Y3PdAuAgIn3 (space group P3) by GAM -> density of states within about 0.4 eV of the Fermi level 0.550 states/eV per atom
Hf4ZnN2 (space group P21/m), neutral H interstitial, 28-atom cell by MS-PBEl -> density of states within about 0.4 eV of the Fermi level 0.304 states/eV per atom
MnAuZn6 (space group P4/mmm) by r²SCAN -> density of states within about 0.4 eV of the Fermi level 0.277 states/eV per atom, largest spin moment on one atom 3.682 μB
MgSnIn4S8 (space group R3m) by r²SCAN+D3(BJ)-ATM+SOC -> density of states within about 0.4 eV of the Fermi level 0.161 states/eV per atom
Ru2Co3NiAl6 (space group Pmmm), Al-site Ga (GaAl) (next to 6 Al, 4 Co, 2 Ni and 2 Ru), 1 in 12 by HSE -> density of states within about 0.4 eV of the Fermi level 0.261 states/eV per atom, spin polarisation near the Fermi level -12.17 %, net spin moment of the cell 4.718 μB, largest spin moment on one atom 1.255 μB
SrCu7O12 (space group Im-3), neutral Cu vacancy (4-fold site), 40-atom cell by r²SCAN -> density of states within about 0.4 eV of the Fermi level 0.546 states/eV per atom
NbV3Se8 (space group Imm2) by rVV10 -> density of states within about 0.4 eV of the Fermi level 0.421 states/eV per atom, spin polarisation near the Fermi level -24.15 %, largest spin moment on one atom 1.113 μB, energy of mixing from NbSe2 and VSe2 in the P63/mmc structure 5.315 meV/atom
Co7Pd2Ni5 (space group P3m1) by r²SCAN -> density of states within about 0.4 eV of the Fermi level 1.005 states/eV per atom, spin polarisation near the Fermi level -70.78 %, largest spin moment on one atom 1.918 μB
SnMoTe4 (space group P-6m2) by r²SCAN (remark: doubtful) -> density of states within about 0.4 eV of the Fermi level 0.375 states/eV per atom
Hf4NbC4 (space group I4/m) by HSE -> density of states within about 0.4 eV of the Fermi level 0.325 states/eV per atom
TaW2Mo (space group Fm-3m), neutral W vacancy (VW), 32-atom cell by HSE -> density of states within about 0.4 eV of the Fermi level 0.457 states/eV per atom
UNi4Zn (space group F-43m), Zn-site In (InZn), 1 in 4 by MS-PBEl -> density of states within about 0.4 eV of the Fermi level 1.507 states/eV per atom
Li2OsCl6 (space group R-3), Li-site Zn (ZnLi), 1 in 8 by r²SCAN+rVV10 -> density of states within about 0.4 eV of the Fermi level 0.294 states/eV per atom, spin polarisation near the Fermi level -97.34 %, net spin moment of the cell 7 μB, largest spin moment on one atom 1.175 μB
Mo3AsP2 (space group R32) by LDA -> density of states within about 0.4 eV of the Fermi level 0.449 states/eV per atom
Co2NiCuAl4 (space group Amm2) by HISS -> density of states within about 0.4 eV of the Fermi level 0.227 states/eV per atom
orthorhombic SrCuO2, O-site F (FO) (3-fold site), 1 in 16 by GGA-PBEsol -> density of states within about 0.4 eV of the Fermi level 0.217 states/eV per atom